Simulation summary

Calculations on the isolated neutral N–K diatomic system (lowest state found, head-on (180° c.m. scattering), c.m. energies) with scalar-relativistic CCSD(T) (remark: not checked against measurements) yield a classical turning point at 1000 eV of 0.3341 angstrom and a classical turning point at 3000 eV of 0.2023 angstrom. Calculations on the aqueous conversion of [NbO(C5H7O2)(OH)2(H2O)] (distorted octahedral, singlet, ligand bound by 2 carbonyl O) to [NbO(C5H7O2)(OH)2] (square pyramidal, singlet, ligand bound by 2 carbonyl O) (balanced by liquid water; ligand, in any protonation state: acetylacetonate) with LC-ωPBE-D3(BJ)/SMD//B3LYP-D4 with no outer waters (remark: not checked against measurements) yield a change in standard Gibbs free energy at 25 °C of 8.1 kJ/mol. Calculations on polar orthorhombic (Pca21) HfO2 with Al on 6.25% of the cation sites and Ta on 6.25% of the cation sites (unstressed, one Hf28Al2Ta2O64 special quasi-random structure, single-domain, long axis labelled 1, positive 3 along the polarization relative to the fluorite parent phase) with r2SCAN+rVV10 (remark: not checked against measurements) yield an elastic stiffness coefficient c11 (Voigt notation) of 350 GPa, an elastic stiffness coefficient c22 (Voigt notation) of 405 GPa, an elastic stiffness coefficient c33 (Voigt notation) of 406 GPa, an elastic stiffness coefficient c23 (Voigt notation) of 132 GPa, an elastic stiffness coefficient c13 (Voigt notation) of 98 GPa and an elastic stiffness coefficient c12 (Voigt notation) of 131 GPa. Calculations on the 180° polarization domain wall on the (110) plane of orthorhombic Hf0.5Zr0.5O2 (space group No. 29, Pca2_1) (with the tetragonal pattern kept and the polar layers shifted by half a cell, cations ordered in planes that alternate along a) with r2SCAN+rVV10 (remark: not checked against measurements) yield a domain-wall energy of 398.6 mJ/m², a wall-migration barrier for the entire wall advancing one step, each O staying in its own cation tetrahedron of 25.4 mJ/m², a critical field for rigid domain-wall motion at 0 K with oxygen remaining in its cation tetrahedron of 1.6 MV/cm, a polarization step across the wall, oxygen staying in its cation tetrahedron of 108.0 μC cm⁻² and a domain-wall expansion (wall-normal) of 8 pm. With RPBE ΔSCF on r2SCAN+rVV10 geometries, we obtain for a surface Mo atom (bonded to 10 Mo, and to 2 C and Ru of the adsorbate; 0.1 Å above the adsorbate-free surface's top heavy atom) beside intact adsorbed (benzene)(1,3-cyclohexadiene)ruthenium on pristine Mo(110) (surface coverage 0.89 nm⁻²) (remark: its lab check passed, but had no case like this; partly dissociated, with a bond stretched by over 18%) a Mo 3d5/2 core-level binding energy relative to EF (calibrated against one experimental peak) of 227.92 eV and a Mo 3d5/2 core-level shift with respect to the substrate line of 0.03 eV. Calculations on atomic Cl adsorbed on bare monoclinic HfO2(001) (coverage 0.95 per nm²) with r2SCAN+rVV10 (remark: the surface is metastable, as it has a lower form; a bond of the surface opens) yield a sum of the net atomic Bader charges over the adsorbate of -0.63 e, an adsorption-induced change in vacuum level, ΔE_vac of 0.37 eV and an adsorbate spin magnetic moment from Hirshfeld partitioning (absolute value) of 0.10 Bohr magnetons. With DFT (r2SCAN), we obtain for an O atom (bonded to 3 In; 3.68 Å from the defect) at an O vacancy (charge 0; the missing O was bonded to 3 In; nearest metals In at 2.0 Å, In at 2.1 Å, In at 2.3 Å, In at 2.9 Å and Zn at 3.2 Å) in amorphous In-Ga-Zn oxide (In:Ga:Zn = 10:1:1) (remark: not checked against measurements; a learned potential made the glass; it may ionize in a larger cell; with the core hole its sign may differ) an initial-state ΔBE(O 1s) vs. the O mean in the defect-free film of -0.13 eV and a defect-induced initial-state shift in the O 1s binding energy of the same atom of -0.01 eV. With r2SCAN+rVV10//rev-vdW-DF2, we obtain for the reaction Ir(EtCp)(CO)2* + O* → Ir(EtCp)(CO)* + CO2* on Ir(111) (remark: this method puts whole depositions too far uphill) a reaction energy for separately adsorbed reactants and products of 0.35 eV. Calculations on the aqueous cleavage of the Si-Si bond of SiH(SiH3)(OH)-SiH3 (a cluster model of silicon) by acid hydrolysis with H3O⁺ (3 further explicit waters, etchant at 1 mol/L, an alternative to the lowest path found, direct path with no adduct) with LC-ωPBE-D3(BJ)/SMD//B3LYP-D4 (remark: this method missed its lab check; probably too high, as the hydronium must stay beside the bond) yield an overall free-energy barrier ΔG‡ (25 °C, largest climb from the reactants or any earlier minimum) of 169.2 kJ/mol. With DFT (r2SCAN), we obtain for interstitial O in a stack of monoclinic HfO2(010) between W(110) electrodes with 5.6 more O per nm² (1.3 Å from the electrode's outer plane at interface 2, 9.4×10¹³ per cm²) (remark: one site in one model; not checked against measurements) an E_f at the electrode's EF (O2 molecule reference) of -3.87 eV. Calculations on the transformation of CH3C(O)OOH plus Si(GeH3)4 into CH3COOH plus Si(GeH3)3(OGeH3) under aqueous conditions (in pure water, 1 M undissociated molecules, continuum solvation only) with r2SCAN-D4/SMD//B3LYP-D4 (remark: checked against only a few measurements) yield a change in Gibbs energy on reaction at 25 °C of -383.0 kJ/mol. Calculations on near-interface V_O, monoclinic HfO2(001) on amorphous SiO2 (located in the monoclinic-phase HfO2, 0.5 Å off interface #2) with hybrid DFT (HSE06) (remark: one site in one model; one charge is only metastable; this method missed its lab check) yield an E(-1/-2) − Ev, m-HfO2 of 5.74 eV.